Simulation summary

Q: What does PBE+D3(BJ) give for NbMo3S8 [Imm2, No. 44] (-1% (001) biaxial strain)?
A: The energy relative to the unstrained cell is 1.980 meV/atom and the mean in-plane stress, positive in tension is -1.575 GPa.